Within r²SCAN, ideal flat Si-terminated RhSi(100) surface in the MnP-type phase, free of adsorbates (cut with its top layer 1.01 Å above the next (Rh) layer, primitive surface cell) (remark: not checked against measurements) is found to have a fraction of electrons reflected into another band of 0.02.
Within HSE, Cr on B's site in cubic BAs (space group F-43m) is found to have a distance from the Cr atom to its nearest neighbour, As (charge +1) of 2.28 Å, a displacement of the Cr atom from the lattice site (charge +1) of 0.17 Å, a distance from the Cr atom to its nearest neighbour, As (charge 0) of 2.28 Å, a displacement of the Cr atom from the lattice site (charge 0) of 0.12 Å, a distance from the Cr atom to its nearest neighbour, As (charge -1) of 2.29 Å and a displacement of the Cr atom from the lattice site (charge -1) of 0.10 Å.
Within r²SCAN, the bcc Mo Σ13(431)[-111] symmetric tilt GB with Ta solute (0.99 solute atoms per nm²) (remark: this method missed its lab check) is found to have a segregation energy from its most stable site in bulk Mo (negative if bound) (most stable site) of -0.21 eV.
Within r2SCAN with spin–orbit coupling, Y5Ni2Bi (space group I4/mcm) (r2SCAN structure) is found to have a product ρλ of resistivity and mean free path (constant mean free path, along a) of 32.2 ×10⁻¹⁶ Ω m², a product ρλ of resistivity and mean free path (constant mean free path, along c) of 30.7 ×10⁻¹⁶ Ω m² and a product ρλ of resistivity and mean free path (constant mean free path, from the conductivity's mean over directions) of 31.7 ×10⁻¹⁶ Ω m².
the third transition state in the aqueous cleavage of the Si-O bond of Si(OH)3-OGe(OH)3 (a cluster model of SiGe's oxide) by HF (3 further explicit waters, etchant at 1 mol/L, associative path; at this point: Si-O breaks) was studied in ωB97M-V/SMD//B3LYP-D4, where its Si-O Wiberg bond order (bond to the leaving group) equals 0.23, its intrinsic atomic orbital charge on the central Si equals 1.95 e and its intrinsic atomic orbital charge on the leaving O equals -0.83 e.
Within ωB97M(2)//PBE0-D3(BJ), the gas-phase reaction BH2(OSiMe3) → BH + SiMe3(OH) (remark: not checked against measurements) is found to have a reaction enthalpy at 298 K of 496.6 kJ/mol.
Within r2SCAN+rVV10, a 3-atom cobalt cluster adsorbed on θ-TaN(0001) whose next N sites are all filled by NH (lowest form found, unreacted with the surface) (remark: this method missed its lab check; rests on an intact structure that is metastable against reacting with the surface; the program warned about an electronic state; the slab's magnetism may be an artefact; an idealized termination) is found to have an energy to detach one atom as an isolated adatom of 1.40 eV.
An O atom (neighbours Ga at 1.87 Å (which has 4 O), Ga at 1.88 Å (4 O), In at 2.13 Å (4 O)) in amorphous phase of InGaZnO4 (270 K/ps quench) (defect-free, quenched sample 1, 1 eV broadening, energy scale calibrated to ZnO's measured peak) was studied in LAK with a full core hole on r2SCAN geometries (remark: not checked against measurements; a learned potential made the glass), where its peak cross-section of the O K-edge absorption (the only peak) equals 1.19 Mb.
Within transition-state theory on r2SCAN-D4//PBE0-D3(BJ), the gas-phase reaction Sn(OiPr)2 → Sn(OH)(OiPr) + propene (remark: not checked against measurements) is found to have a log10 of the high-pressure rate constant in s⁻¹ (200 °C) of -12.0, a log10 of the high-pressure rate constant in s⁻¹ (300 °C) of -7.5 and a log10 of the high-pressure rate constant in s⁻¹ (400 °C) of -4.2.
the dipolar dissociation (DD) channel e⁻ + VOCl → Cl⁻ + [VO]⁺ + e⁻ (gas phase) was studied in CCSD(T)//ωB97X-D3(BJ) (remark: not checked against measurements; some of this molecule's thresholds have a large triples correction), where its thermochemical threshold energy at 0 K equals 8.21 eV.
Within rev-vdW-DF2, the reaction H2* → 2 H* on Ru(0001) precovered with 1.9 dmpd per nm² (1.59 nm² cell, dmpd: 2,4-dimethylpentadienyl) (remark: this method missed its lab check on clean surfaces' barriers; the clean surface's cell may differ in width) is found to have an energy of the transition state less that on the clean surface, both relative to the gas of 0.27 eV.
GaAs:Sn (F-43m, N_Sn = 8.1×10²⁰ cm⁻³, 3.7% of Ga sites) (periodic array of neutral dopants, at the undoped r2SCAN lattice, no spin-orbit coupling) was studied in LAK on r2SCAN geometries (remark: not checked against measurements; the sampled k-points may miss some valleys), where its Fermi level above the conduction band edge equals 0.627 eV.
sulfur impurity at the Σ5 (310)[001] symmetric tilt boundary in fcc copper (substituting for Cu, 4.95 solute atoms per nm²) was studied in LAK + Landauer transport (remark: the same calculation in r2SCAN missed its lab check on pure metals' clean boundaries; the solute changed the boundary's structure), where its specific resistance added to the clean boundary's equals 0.546 fΩ m², its specific resistance equals 0.704 fΩ m², its mean electron reflection probability equals 44.5 % and its Landauer conductance per area equals 0.6329 ×10¹⁵ S/m².
the second intermediate in the aqueous cleavage of the Si-N bond of Si(NH2)2F-NHSiH3 (a cluster model of silicon nitride) by F⁻ (4 further explicit waters, etchant at 1 mol/L, associative path; at this point: adduct) was studied in B3LYP-D4/C-PCM, where its Si-N distance (bond to the leaving group) equals 1.734 Å, its Si-O distance (new bond) equals 1.688 Å and its angle between the new bond and the bond to the leaving group equals 119 degrees.
Within B2GP-PLYP-D3(BJ)//ωB97X-D3(BJ), the gas-phase dissociative electron attachment e⁻ + Si(iBu)F3 → SiF3⁻ + iBu (remark: not checked against measurements) is found to have a thermochemical threshold energy at 0 K of 1.84 eV.
polar orthorhombic (Pca21) ZrO2 with N on 3.12% of the anion sites and H on 3.12% of the anion sites (stress-free, Zr32O60N2H2 cell, single domain, axis 1 the long one and 3 along the polarization as counted from fluorite) was studied in DFT-LDA (remark: not checked against measurements), where its piezoelectric constant e33 equals -1.38 C/m², its piezoelectric constant e31 equals -1.00 C/m², its piezoelectric constant e32 equals -1.56 C/m², its piezoelectric constant e15 equals -0.14 C/m² and its piezoelectric constant e24 equals 0.71 C/m².